DFT results

With LDA+SOC, we obtain for trigonal NbTi4Mo [#156] a density of electronic states g(E) within roughly 0.2 eV on either side of the Fermi level of 1.513 states/eV per atom.

With PBEsol, we obtain for tetragonal Cs2CaCl2I2 [#139] (+3% uniaxial strain along [100], other dimensions held) a calculated band gap of 4.27 eV.

With LDA+U+SOC, we obtain for trigonal InGeCrF6 [#143] (on the lattice of InSnCrF6) a highest spin moment of any atom of 2.959 Bohr magnetons and a maximum on-site orbital magnetic moment (absolute value) of 0.052 Bohr magnetons.

With PBEsol, we obtain for triclinic Sr4HfGe3O12 [#2] (on the lattice of Ca4HfGe3O12) an average nearest-neighbor distance ⟨d_NN⟩ of 1.993 Å and a mean Sr-site bond distance (CN = 8) of 2.608 Å.

Calculations on monoclinic SrCaMgSe3 [#15] with HSE06 yield a lattice parameter along the a axis of 7.284 Å, a length of lattice vector b of 12.50 Å, a lattice constant c of 7.276 Å, a calculated density of 4.162 g/cc, an average nearest-neighbor distance ⟨d_NN⟩ of 2.852 Å and an angle β between the conventional lattice vectors a and c of 110.4 degrees.

With PBEsol, we obtain for cubic perovskite CsYbCl3 [#221] (+1.6% uniaxial strain along [110]) (remark: without LO-TO splitting) a top zone-centre optical mode of 243 cm^-1.

Calculations on trigonal TiSiC2 [#156] (at 6 GPa) with PET-OMAD-S (machine-learned potential) yield a direction-averaged lattice contribution to the thermal conductivity at room temperature of 68.74 W/(m K), a lattice contribution to the thermal conductivity normal to the c axis at room temperature of 82.98 W/(m K), a lattice thermal conductivity parallel to c (300 K) of 40.26 W/(m K) and an isotropic average of the lattice thermal conductivity tensor at room temperature in the absence of isotopic disorder of 72.89 W/(m K).

Calculations on rhombohedral Hf2Mn3Fe [#166] with HSE06 yield a calculated band gap of 0.00 eV.